Calculated properties

With N12, we obtain for BaPb2S3 (P-3m1) (remark: doubtful: it includes the strain energy of another functional's geometry) an energy of formation of -0.93 eV/atom.
Calculations on orthorhombic NiNbB2 (Pnma) with HSE06 (remark: doubtful: it includes the strain energy of another functional's geometry) yield an energy of formation of -0.69 eV/atom.
With r2SCAN, we obtain for hexagonal Zn3Ni2IrZr3 (P-62m) an energy of formation of -0.50 eV/atom.
Calculations on monoclinic Zn4Ba2SiGe3O14 (Pm) with r2SCAN yield an energy of formation of -2.25 eV/atom.